First-principles data

the reaction Ru(C6H6)(chd)* + O* → Ru(chd)* + cyclo[CH(O)CHCHCHCHCH]* on Ru(0001) precovered with 7.5 O per nm², 1.59 nm² cell, chd: 1,3-cyclohexadiene by harmonic transition-state theory on rev-vdW-DF2 (remark: this method missed its lab check on clean surfaces' barriers; the path may rise further; only an estimate, as no saddle converged; may be too fast, as any rise to the separated fragments isn't counted) → base-10 logarithm of the per-site forward rate constant in s⁻¹ at 200 °C and unit coverages 2.2, base-10 logarithm of the per-site forward rate constant in s⁻¹ at 300 °C and unit coverages 3.9, base-10 logarithm of the per-site forward rate constant in s⁻¹ at 400 °C and unit coverages 5.0
Hf (P6$_3$/mmc), Ag impurity by PBEsol on r2SCAN geometries (remark: the same calculation in r2SCAN missed its lab check on differences between solutes) → equilibrium E$_a$ for diffusion via vacancies, from the ground-state site 3.13 eV
α-cristobalite SiO2(101) with 4.9 OCH3 per nm², C atom (in C2H6In; bonded to 3 H and In; one of 2 alike) of reacted InMe3 (split into C2H6In (on O) and C2H6 (with CH3 from the slab, with no bond to the surface)), coverage 0.61 per nm² by HSE06 ΔSCF on r2SCAN+rVV10 geometries (remark: its lab check passed, but had no case like this; other products may be lower) → C 1s BE (vs. E$_{vac}$ of the adsorbate-free surface, one-point calibration to experiment) 288.28 eV
Si$_{0.5}$Ge$_{0.5}$(100)-(2×1):H (one H per dimer atom), etch step (*Ge)2(*SiH)Ge• + ClF3(g) → (*Ge)2(*SiH)GeF + ClF2(g) (the dangling bond taking F from ClF3), 1.22 nm² cell by rev-vdW-DF2//r2SCAN+rVV10 (remark: r2SCAN+rVV10 missed its lab check on barriers; a structure isn't fully relaxed; no saddle was found; one random arrangement of the alloy; other bonds change too; semilocal DFT tends to lower or remove radicals' barriers) → ΔE$_{overall}$ (maximum of later-state minus earlier-state energy, incl. desorption) 2.15 eV
α-Al$_2$O$_3$, silicon–silicon defect pair (Si$_\text{Al}$–Si$_\text{Al}$), charge -1, spin 1/2, about C3 symmetry, nucleus: Al with 6 O at 1.84 to 2.01 Å, 4.37 Å from the atom with the most spin, mean of 3 alike by PBEsol on HSE06 geometries (remark: this charge is never the stable one; the isotropic part lacks core polarization) → ²⁷Al isotropic hyperfine coupling constant 12.1 MHz, ²⁷Al anisotropic hyperfine constant b (A∥ = a + 2b) 0.69 MHz
Cl loss from adsorbed IrCl(CO)$_3$ to give Ir(CO)$_3$* and Cl* on the Al/Ir termination of IrAl(110) in the presence of preadsorbed Ir (15.6 atoms nm⁻²), 1.02 nm² cell by harmonic transition-state theory on RPBE//rev-vdW-DF2 (remark: may be too fast, as any rise to the separated fragments isn't counted) → log10 γ at 300 °C, γ = reaction probability per gas-surface collision 0.0
rutile SnO$_2$ (P4$_2$/mnm), sulfur-for-oxygen substitution (S$_\text{O}$), net spin 0 μB at charge +2 and 1 μB at charge +1, in a metastable form at charge +2 by r²SCAN (remark: one charge is never the lowest (negative U); from an extrapolated curve; such values missed their lab check) → E$_{rel}$ (q = +2, from the q = +1 geometry) 3.53 eV, E$_{rel}$ (q = +1, from the q = +2 geometry) 2.72 eV
a-GaZnO (Ga:Zn = 1:2), O atom (bonded to 1 Ga and 3 Zn; 3.64 Å from the defect) at interstitial H (charge -1; as a hydroxyl; nearest metals Zn at 2.4 Å, Zn at 2.5 Å, Ga at 2.6 Å, Zn at 2.7 Å and Ga at 3.2 Å) by r²SCAN (remark: such values missed their lab check; a learned potential made the glass; the structure isn't a minimum in HSE06; metals trap two of the electrons, and in HSE06 such forms are almost never as stable as charge +1; includes a lasting rearrangement of the glass) → electric quadrupole coupling constant C_Q of the O-17 nucleus 2.98 MHz, η$_Q$ 0.85
a-GaZnO (Ga:Zn = 2:1), O atom (bonded to 3 Ga; 3.50 Å from the defect) at an O vacancy (charge 0; the missing O was bonded to 2 Ga and 2 Zn; nearest metals Zn at 2.1 Å, Ga at 2.2 Å, Ga at 2.2 Å, Zn at 2.3 Å and Ga at 3.5 Å) by r²SCAN (remark: not checked against measurements; a learned potential made the glass; with the core hole its sign may differ) → initial-state oxygen 1s core-electron binding energy minus its mean value in the film without defects 0.20 eV, O 1s binding energy shift in the initial-state approximation, relative to the same atom without the defect -0.21 eV
clean GaP(110) slab, etch step XeF2(g) → F (on 1 Ga) + XeF (near the surface, with no covalent bond to it) (XeF2 breaking its Xe-F bond), 1.25 nm² cell by HSE06-D3(BJ)//r2SCAN+rVV10 (remark: not checked against measurements) → adsorption energy before reaction (negative if bound) -0.60 eV, reaction energy with the separated reactants as the zero of energy -1.24 eV
H$_3$O⁺-mediated In–O bond hydrolysis in InCl$_2$(H$_2$O)–OIn(OH)$_2$(H$_2$O) (In$_2$O$_3$ cluster model) in aqueous solution, 3 further explicit waters, etchant at 1 mol/L, hydrolysis by ωB97M-V/SMD//B3LYP-D4 (remark: this method missed its lab check; includes the metal's uptake of water; the metal may hold too few waters; forms with a further bridge, which can be much lower, were left out) → Gibbs free energy of association of the separated reactants into the reactant complex at 25 °C -82.3 kJ mol⁻¹, Gibbs energy of activation Δ‡G from separated reactants (indium–oxygen bond cleavage, T = 25 °C) -40.0 kJ mol⁻¹, ΔG of the product complex vs. separated reactants (25 °C) -45.1 kJ mol⁻¹
GaN (P6$_3$mc), Se substituting for N at a c-type threading screw dislocation (TSD), Burgers vector [0001], line along [0001], lowest core structure found, one defect per 10.4 Å of line by r²SCAN (remark: this method missed its lab check in Si) → segregation energy to the dislocation for charge state +1, sign chosen so that positive means attraction 2.17 eV